DFT-PBEsol predicts that AuAgSn [F-43m] has a formation energy per atom of -0.08 eV per atom.
DFT-HSE06 predicts that KAgZn3SO3 [Cm, No. 8] has a formation energy per atom of -1.06 eV per atom.
DFT-r2SCAN predicts that Cs2H2FI3 [Fmm2, No. 42] has a formation energy per atom of -1.37 eV per atom.
LAK gives Mg2HgTe3 (magnesium mercury telluride) [Cc, No. 9] (remark: doubtful: it includes the strain energy of another functional's geometry) a formation energy per atom of -0.64 eV per atom.
r²SCAN+D3(BJ) predicts that SrAl2SnO6 [R-3] has a formation energy per atom of -2.86 eV per atom.
BLYP predicts that ScAgSn [P63mc] (remark: doubtful: it includes the strain energy of another functional's geometry) has a formation energy per atom of -0.34 eV per atom.
DFT (LDA) predicts that Al3N2As [P3m1, No. 156] has a formation energy per atom of -0.90 eV per atom.
RPA@r²SCAN gives YAgGe (yttrium silver germanide) [P63mc, No. 186] (remark: doubtful: it includes the strain energy of another functional's geometry) a formation energy per atom of -0.68 eV per atom.
DFT-r2SCAN gives Ca2SnTe2Se [C2/m, No. 12] a formation energy per atom of -1.41 eV per atom.
DFT-HSE06 gives intermetallic SrAgSn3 [I4mm, No. 107] (remark: doubtful: it includes the strain energy of another functional's geometry) a formation energy per atom of -0.31 eV per atom.
PET-MAD-S 1.6 (machine-learned potential) gives Pb5HgSe3Te3 [P3m1, No. 156] a formation energy per atom of -0.50 eV per atom.
DFT-HSE06 predicts that intermetallic Ba4Tl3InBi4 [Cm, No. 8] (remark: doubtful: it includes the strain energy of another functional's geometry) has a formation energy per atom of -0.71 eV per atom.